Computed values

| Formula | Symmetry | System | Theory | Remark | Result |
|---|---|---|---|---|---|
| Li2HfWO6 | Pc | - | TASK | - | computed band gap 2.6 eV |
| Ag2CdSiTeSe3 | Cm, monoclinic | - | hybrid DFT (HSE06) | - | computed band gap 1.2 eV |
| SrBi2O6 | P-31m, trigonal | - | DFT (r2SCAN) | - | density 6.91 g/cm³; energy above competing phases 22 meV/atom; cohesive energy 4.06 eV/atom |
| La2Rh4In3 | Cmce | (041) surface | DFT (r2SCAN) | - | work function 3.5 eV |
| La12Ni6Au | Im-3, cubic | - | DFT (r2SCAN) | - | density 7.15 g/cm³; energy above competing phases 4 meV/atom; cohesive energy 4.42 eV/atom; states at Fermi level 0.82 per eV per atom |
| Fe3Ir2 | C2/m | dilute Si solute | DFT (r2SCAN) | - | heat of solution of Si -0.83 eV; heat of solution of Si at saturation 0.46 eV; change of volume by one atom of Si -0.1 Å³ |
| LiNbO3-type ZnSnO3 | R3c | (01-15) surface | DFT (PBEsol) | may be polar | surface energy 1.5 J/m2 |
| SrSe2S | P-421m, tetragonal | - | r2SCAN+rVV10 | - | density 4.62 g/cm³; energy above competing phases 109 meV/atom; cohesive energy 3.73 eV/atom |
| SrAl2O4 | P21 | - | hybrid DFT (HSE06) | - | net moment 0.0 μB/atom |
| Mn15Ni16Ag | Fm-3m, cubic | - | DFT (r2SCAN) | - | net moment 2.3 μB/atom |
| MgZr5N6 | C2/m, monoclinic | anion: N | DFT (r2SCAN) | - | energy of hydrolysis to NH3 -1.52 eV per H₂O |
| LaMgPd(21-30) | P-62m, hexagonal | - | DFT (r2SCAN) | - | surface energy 1.0 J/m2 |
| stannite Ag2ZnSiSe4 | I-42m, tetragonal | - | r2SCAN+rVV10 | - | energy of formation -0.4 eV/atom |
| Mg14Ag13 | Pm-3m | - | DFT (r2SCAN) | - | net moment 0.0 μB/atom |
| Ti11OsB24(12-32) | R-3m, rhombohedral | - | DFT (r2SCAN) | - | surface energy 3.0 J/m2 |
| Ba4SbAsO(110) | I4mm, tetragonal | - | r2SCAN+rVV10 | - | surface energy 0.6 J/m2 |